Computed values

| Compound | Space group | Case | Functional | Remark | Result | measured |
|---|---|---|---|---|---|---|
| trigonal ordered Cd$_{0.375}$Zn$_{0.625}$S | P3m1 | - | Stillinger-Weber (force field) | - | elastic constant C$_{44}$ 28.60 GPa | - |
| rock-salt VC | Fm-3m | - | r2SCAN meta-GGA | - | elastic constant C$_{44}$ 214.1 GPa; VRH Poisson's ratio 0.210; longitudinal wave speed c$_L$ in a polycrystal 10.38 km s⁻¹; polycrystalline shear wave velocity 6.289 km s⁻¹; Debye temperature (elastic) 997.6 K | Poisson's ratio = 0.22 (298 K) |
| tetragonal AlNbO$_6$Sr$_2$ | P4/mmm | - | MACE-MPA-0 (machine-learned potential) | - | elastic constant C$_{44}$ 97.08 GPa | - |
| tetragonal NbO$_6$SnSr$_2$ | P4/mmm | - | MACE-MPA-0 (machine-learned potential) | - | elastic constant C$_{44}$ 54.66 GPa | - |
| theta-CuGa$_2$ | - | in the Al$_2$Cu lattice | PET-OMat-S (machine-learned potential) | - | elastic constant C$_{44}$ 27.25 GPa | - |
| hexagonal As$_2$W | P6$_3$/mmc | - | DFT (PBEsol) | doubtful | elastic constant C$_{44}$ 54.41 GPa; VRH Poisson's ratio 0.313; longitudinal wave speed c$_L$ in a polycrystal 4.333 km s⁻¹; polycrystalline shear wave velocity 2.259 km s⁻¹; Debye temperature (elastic) 280.9 K | - |
| Al3PAs2 | P3m1 | - | GFN1-xTB (tight binding) | - | elastic constant C$_{44}$ 26.38 GPa | - |
| Au | Fm-3m | - | RPBE | - | elastic constant C$_{44}$ 33.44 GPa | C44 = 42 GPa (cubic, single crystal, 296.5 K) |
| hexagonal BInSi | P6$_3$/mmc | - | PET-OMAD-S (machine-learned potential) | - | elastic constant C$_{44}$ 2.23 GPa; VRH Poisson's ratio 0.386 | - |
| trigonal ordered In$_{0.5}$Ga$_{0.5}$Sb | P3m1 | in the InAlSb$_2$ lattice | DFT (PBE) | - | elastic constant C$_{44}$ 18.77 GPa; VRH Poisson's ratio 0.264; longitudinal wave speed c$_L$ in a polycrystal 3.636 km s⁻¹; polycrystalline shear wave velocity 2.060 km s⁻¹; Debye temperature (elastic) 211.5 K | - |
| tetragonal CdLiPt$_6$ | P4/mmm | - | PET-OMAD-S (machine-learned potential) | - | elastic constant C$_{44}$ 94.69 GPa | - |
| rock-salt YSe | Fm-3m | - | PW91 | - | elastic constant C$_{44}$ 14.58 GPa; VRH Poisson's ratio 0.320; longitudinal wave speed c$_L$ in a polycrystal 4.600 km s⁻¹; polycrystalline shear wave velocity 2.367 km s⁻¹; Debye temperature (elastic) 274.0 K | - |
| tetragonal As$_2$CdPb | P$\bar{4}$m2 | - | PET-MAD-S 1.6 (machine-learned potential) | - | elastic constant C$_{44}$ 27.08 GPa; VRH Poisson's ratio 0.335; longitudinal wave speed c$_L$ in a polycrystal 3.390 km s⁻¹; polycrystalline shear wave velocity 1.688 km s⁻¹; Debye temperature (elastic) 181.7 K | - |
| rhombohedral AsCHf$_2$ | R$\bar{3}$m | - | PET-OMAD-S (machine-learned potential) | - | elastic constant C$_{44}$ 122.6 GPa; VRH Poisson's ratio 0.253; longitudinal wave speed c$_L$ in a polycrystal 5.049 km s⁻¹; polycrystalline shear wave velocity 2.904 km s⁻¹; Debye temperature (elastic) 385.1 K | - |
| TiNbCo6 | P4/mmm | - | SevenNet-l3i5 (machine-learned potential) | - | elastic constant C$_{44}$ 82.72 GPa; VRH Poisson's ratio 0.358; longitudinal wave speed c$_L$ in a polycrystal 5.521 km s⁻¹; polycrystalline shear wave velocity 2.599 km s⁻¹; Debye temperature (elastic) 381.0 K | - |
| rhombohedral Al$_4$IrPt$_3$ | R3 | - | PET-OMat-S (machine-learned potential) | - | elastic constant C$_{44}$ 75.78 GPa | - |
| trigonal Al$_2$NP | P3m1 | - | DFT-LDA | doubtful | elastic constant C$_{44}$ 50.67 GPa; VRH Poisson's ratio 0.340; Vickers hardness H$_V$ from an empirical formula 6.404 GPa; longitudinal wave speed c$_L$ in a polycrystal 7.902 km s⁻¹; polycrystalline shear wave velocity 3.895 km s⁻¹; Debye temperature (elastic) 531.6 K | - |
| Cd2SeTe | R3m | - | PET-MAD-S 1.6+D3(BJ) (machine-learned potential) | - | elastic constant C$_{44}$ 12.36 GPa; VRH Poisson's ratio 0.356; longitudinal wave speed c$_L$ in a polycrystal 3.309 km s⁻¹; polycrystalline shear wave velocity 1.565 km s⁻¹; Debye temperature (elastic) 166.1 K | - |
| tetragonal ordered Al$_{0.2}$Sc$_{0.8}$N | I4/m | - | PET-OMat-S (machine-learned potential) | - | elastic constant C$_{44}$ 164.7 GPa; VRH Poisson's ratio 0.207; longitudinal wave speed c$_L$ in a polycrystal 9.733 km s⁻¹; polycrystalline shear wave velocity 5.917 km s⁻¹; Debye temperature (elastic) 875.1 K | - |
| trigonal ordered ZnS$_{0.125}$Se$_{0.5}$Te$_{0.375}$ | P3m1 | - | PET-OMat-S (machine-learned potential) | - | elastic constant C$_{44}$ 19.84 GPa; VRH Poisson's ratio 0.300; longitudinal wave speed c$_L$ in a polycrystal 3.989 km s⁻¹; polycrystalline shear wave velocity 2.132 km s⁻¹; Debye temperature (elastic) 241.2 K | - |
| tetragonal Ba$_2$NbO$_6$Sb | P4/mmm | - | MACE-MPA-0 (machine-learned potential) | - | elastic constant C$_{44}$ 43.99 GPa | - |
| trigonal Ge$_{11}$Sn | P3m1 | - | SevenNet-0 (machine-learned potential) | - | elastic constant C$_{44}$ 9.39 GPa | - |
| Zn2HgSTe2 | P3m1 | - | DFT (PBEsol) | - | elastic constant C$_{44}$ 16.94 GPa; VRH Poisson's ratio 0.337; longitudinal wave speed c$_L$ in a polycrystal 3.455 km s⁻¹; polycrystalline shear wave velocity 1.713 km s⁻¹; Debye temperature (elastic) 190.8 K | - |
| rhombohedral Co$_3$In$_2$ | R$\bar{3}$m | - | PET-OMat-S (machine-learned potential) | - | elastic constant C$_{44}$ 31.68 GPa | - |